When a pair made of Zr-site Ga and O-site N in monoclinic ZrO2 (charge +2, at a 3-fold site of O, C1 symmetry, local vibrational mode: the only one) is calculated with r2SCAN meta-GGA (remark: its lab check passed, but had no case like this), the harmonic wavenumber is 989 cm-1, the harmonic wavenumber (¹⁵N in place of ¹⁴N at the defect's N) is 971 cm-1 and the harmonic wavenumber (¹⁸O in place of ¹⁶O at an O 1.41 Å from the defect's N) is 973 cm-1.
We ran HSE06 hybrid DFT on Ga-site Sr in GaInZnO4 in R3m, No. 160 (remark: a further charge may be stable; not checked against measurements) and found that its highest stable charge is 0.00 e and its lowest stable charge is -1 e.
We ran harmonic transition-state theory on RPBE//rev-vdW-DF2 on the step in which adsorbed Rh(CH2CHCH2)3 and adsorbed H react to give adsorbed Rh(CH2CHCH2)2 and adsorbed CH3CHCH2 on Rh(111) (remark: only an estimate, as no saddle converged) and found that its log10 of the forward rate constant in s⁻¹ (200 °C, per site at unit coverages) is 9.0, its log10 of the forward rate constant in s⁻¹ (300 °C, per site at unit coverages) is 9.6, its log10 of the forward rate constant in s⁻¹ (400 °C, per site at unit coverages) is 10.1 and its log10 of the backward rate constant in s⁻¹ (300 °C, per site at unit coverages) is -3.2.
We ran transition-state theory on r²SCAN+rVV10 on the reaction triazole → C2H2N3* + H* (by N-H scission, on the surface's metal atoms; triazole = 1,2,4-triazole) on TiN(100) (clean surface) (1.16 nm² slab cell, gas phase at 10 Pa) (remark: this method missed its lab check on sticking probabilities; with estimated vibrations) and found that its Arrhenius activation energy of the reaction from the adsorbed state (250 °C) is 0.89 eV, its log10 of the prefactor of the reaction from the adsorbed state in s⁻¹ (250 °C) is 12.9, its log10 of the rate constant of the reaction from the adsorbed state in s⁻¹ (250 °C) is 4.3, its log10 of the reverse rate constant in s⁻¹ (250 °C) is -2.8 and its log10 of the reaction probability per collision (250 °C) is -2.5.
When an isolated pair of neutral Sr and Hg atoms (lowest electronic state found, spin-unrestricted) is calculated with scalar-relativistic r²SCAN, the expectation value of S² (1.4 Å apart) is 2.01, the expectation value of S² (1.5 Å apart) is 2.01, the expectation value of S² (1.6 Å apart) is 2.01, the expectation value of S² (1.8 Å apart) is 2.00, the expectation value of S² (2 Å apart) is 2.01 and the expectation value of S² (2.2 Å apart) is 2.01.
We ran LAK on r²SCAN geometries on an O atom (bonded to 1 In, 1 Ga and 1 Zn; 1.77 Å from the defect) at interstitial H (charge +1; as a hydroxyl; nearest metals Ga at 2.3 Å, Zn at 2.4 Å, Ga at 2.8 Å, In at 3.1 Å and Zn at 3.2 Å) in a-InGaZnO (In:Ga:Zn = 4:2:3) (remark: such values missed their lab check; a learned potential made the glass; the sign means little, as η is near 1) and found that its quadrupole coupling C_Q of ¹⁷O is -3.55 MHz.
We ran r²SCAN+rVV10 on the reaction F* + H* → HF(g) (recombinative desorption) at two neighbouring atoms of a step's edge (Si-F and Si-H) on otherwise H-passivated 4H-SiC(000-1) surface with bilayer-high steps (2.62 nm² surface cell) (remark: a structure isn't fully relaxed; its electronic state is in doubt) and found that its zero-point correction to the reaction energy (to the separated products) is -0.08 eV.
When the gas-phase reaction Zr(OtBu)4 → Zr(OH)(OtBu)3 + Me2C=CH2 is calculated with transition-state theory on PBE0-D3(BJ) (remark: not checked against measurements), the log10 of the high-pressure rate constant in s⁻¹ (200 °C) is -14.9, the log10 of the high-pressure rate constant in s⁻¹ (300 °C) is -10.0 and the log10 of the high-pressure rate constant in s⁻¹ (400 °C) is -6.6.
When CoB in Pnma, No. 62 is calculated with RPBE//rev-vdW-DF2 (remark: not checked against measurements), the harmonic free energy of formation at 200 °C is -0.372 eV/atom, the harmonic free energy of formation at 300 °C is -0.372 eV/atom and the harmonic free energy of formation at 400 °C is -0.371 eV/atom.
We ran PBE0-D3(BJ) on r²SCAN+rVV10 geometries on the reaction Si-O + NH3 → Si-NH2 + H-O of one molecule with one Si-O bond in p-OSG (SiCOH) with 2 CH3 per 3 Si (cell composition Si27C18O45H54) (scission of one 1.64 Å bond chosen for its low-lying transition state, with 3 O and 1 C around the attacked silicon and 2 Si subtending 128° at the leaving oxygen) (remark: the glass is a bond-switching model) and found that its calculated gap of the cell at Γ (before the molecule comes) is 7.82 eV, its calculated gap of the cell at Γ (with the molecule beside it, before it reacts) is 6.52 eV, its calculated gap of the cell at Γ (at the transition state) is 6.91 eV and its calculated gap of the cell at Γ (in the product) is 7.35 eV.
We ran rev-vdW-DF2 on an adlayer of RuCp on Al-terminated RuAl(100) (surface cell area 1.61 nm²) (remark: not checked against measurements) and found that its mean formation energy per adsorbate (0.6 per nm², against Ru(s), CH4(g) and H2(g)) is 4.78 eV, its mean formation energy per adsorbate (1.2 per nm², against Ru(s), CH4(g) and H2(g)) is 4.73 eV, its mean formation energy per adsorbate (1.9 per nm², against Ru(s), CH4(g) and H2(g)) is 4.70 eV, its mean formation energy per adsorbate (2.5 per nm², against Ru(s), CH4(g) and H2(g)) is 4.71 eV, its mean formation energy per adsorbate (3.1 per nm², against Ru(s), CH4(g) and H2(g)) is 4.79 eV and its mean formation energy per adsorbate (3.7 per nm², against Ru(s), CH4(g) and H2(g)) is 4.92 eV.
When interstitial H in amorphous Ga-Zn oxide (Ga:Zn = 1:2) (156-atom sample no. 1) is calculated with HISS + transition-state theory with r²SCAN prefactors (remark: a learned potential made the glass; the activation energy is too high, to judge by measurements), the log10 of the defect's diffusivity in cm²/s (at 100 °C, Fermi level at the conduction band minimum, with trapping at charge -1) is -22.4, the log10 of the defect's diffusivity in cm²/s (at 200 °C, Fermi level at the conduction band minimum, with trapping at charge -1) is -17.7, the log10 of the defect's diffusivity in cm²/s (at 300 °C, Fermi level at the conduction band minimum, with trapping at charge -1) is -14.7 and the log10 of the defect's diffusivity in cm²/s (at 400 °C, Fermi level at the conduction band minimum, with trapping at charge -1) is -12.5.
When the bond-breaking step that turns adsorbed AlBrI3 into adsorbed AlI3 plus bromine adatom on Al/Sc-terminated Al3Sc(111) is calculated with RPBE//rev-vdW-DF2 (remark: this method puts whole depositions too far uphill), the reaction energy (each species adsorbed separately) is -0.68 eV.
When the reaction In* + 3 F* + 2 Si(CH3)3(OCH3)(g) → In vacancy + InF(OCH3)2(g) + 2 SiF(CH3)3(g) at a top In atom (originally bonded to 6 F) on (01-12) InF3 (1.17 nm² surface cell) is calculated with HSE06-D3(BJ)//r²SCAN+rVV10 (remark: r2SCAN+rVV10 missed its lab check on which materials etch), the overall reaction energy per atom removed is 4.44 eV.
We ran r2SCAN meta-GGA on interstitial H in Ti2CN in I41/amd (most stable site, H next to 1 C) and found that its vibrational energy ħω of H in the fixed host (lowest of three modes) is 152 meV, its vibrational energy ħω of H in the fixed host (middle of three modes) is 174 meV and its vibrational energy ħω of H in the fixed host (highest of three modes) is 291 meV.
We ran HSE06 hybrid DFT on migration of the Be interstitial in c-In2O3 (path: the lowest for long-range travel, charge +2) (remark: a rival form or path lies close; not checked against measurements) and found that its migration volume (positive if pressure raises the barrier) is -4.9 Å³, its slope of the migration barrier with tensile biaxial strain in the (001) plane (minimum over orientations) is -33 meV/%, its slope of the migration barrier with tensile biaxial strain in the (001) plane (maximum over orientations) is 120 meV/%, its slope of the migration barrier with tensile strain under uniaxial stress along [110] (minimum over orientations) is -43 meV/% and its slope of the migration barrier with tensile strain under uniaxial stress along [110] (maximum over orientations) is 124 meV/%.
We ran HSE06 on r²SCAN geometries on an O atom (bonded to 3 In; 3.26 Å from the defect) at interstitial H (charge +1; as a hydroxyl; nearest metals In at 2.5 Å, In at 2.7 Å, Zn at 2.7 Å, In at 2.9 Å and In at 3.1 Å) in a-InGaZnO (In:Ga:Zn = 10:1:1) (remark: such values missed their lab check; a learned potential made the glass) and found that its quadrupole coupling C_Q of ¹⁷O is 5.60 MHz.
When the Σ5 (310)[001] symmetric tilt grain boundary in rock-salt ZrN is calculated with GGA-PBEsol (remark: not checked against measurements), the work of separation is 2.12 J/m².
When the reaction CCHCHC* → CHCHC* + C* on Si-terminated C54-TiSi2(111) is calculated with r²SCAN+rVV10//rev-vdW-DF2 (remark: the same calculation in rev-vdW-DF2 missed its lab check; the surface itself rearranges; a much lower path may exist), the activation barrier from the adsorbed reactant is 1.25 eV.
When the first intermediate in the aqueous cleavage of the Ge-Ge bond of Ge(GeH3)F2-GeH3 (a cluster model of germanium) by HF2⁻ (3 further explicit waters, etchant at 1 mol/L, associative path; at this point: adduct) is calculated with ωB97M-V/SMD//B3LYP-D4, the Ge-Ge Wiberg bond order (bond to the leaving group) is 0.93, the intrinsic atomic orbital charge on the central Ge is 1.02 e and the intrinsic atomic orbital charge on the leaving Ge is 0.25 e.
We ran HSE06-D3(BJ)//r²SCAN+rVV10 on the reaction Cl* + H* → HCl(g) (recombinative desorption) at the two atoms of one dimer (Ge-Cl and Si-H) on Ge(001)-(2×1) with all other surface sites capped by H (2.56 nm² surface cell) (remark: not checked against measurements) and found that its reaction energy (to the separated products) is 2.41 eV, its reaction energy (to the adsorbed products, before desorption) is 2.24 eV and its desorption energy of the gaseous product is 0.18 eV.
We ran detailed balance with unit sticking on rev-vdW-DF2 on adsorbed CH3NCH2 on ε-TaN(10-11) (N termination) (remark: this method missed its lab check on binding energies) and found that its log10 of the desorption rate constant in s⁻¹ (200 °C) is -16.0, its log10 of the desorption rate constant in s⁻¹ (300 °C) is -10.1 and its log10 of the desorption rate constant in s⁻¹ (400 °C) is -6.0.
We ran transition-state theory on rev-vdW-DF2//r²SCAN+rVV10 on the reaction [C3H9O3Si]* + Hf(NMe2)4 → NMe2* + [C3H9O3Si]Hf(NMe2)3* (Hf(NMe2)4 = tetrakis(dimethylamido)hafnium) at a full inhibitor layer of trimethoxy(phenyl)silane (bound by SiPh(OMe)3 → SiC9H13O3* + ½ H2; 1.3 per nm²) on bare W(110) (1.48 nm² cell, gas at 10 Pa) (remark: not checked against measurements; from a constrained structure, not a true saddle; the product can fall back, so it assumes a further step that takes 1 s; with estimated vibrations) and found that its log10 of the net rate per site in s⁻¹, ignoring competing reactions (150 °C) is -10.7, its log10 of the net rate per site in s⁻¹, ignoring competing reactions (250 °C) is -9.9 and its log10 of the net rate per site in s⁻¹, ignoring competing reactions (350 °C) is -10.0.
When an O vacancy with added N near the interface of amorphous SiO2 on amorphous InGaZnO4 (0.3 Å into the amorphous SiO2 from interface 1) is calculated with HISS (remark: one site in one model; includes a wider rearrangement of the stack; the same calculation in HSE06 missed its lab check), the transition level above valence band of amorphous InGaZnO4 (+3/+1) is 2.15 eV and the transition level above valence band of amorphous InGaZnO4 (+1/-1) is 2.59 eV.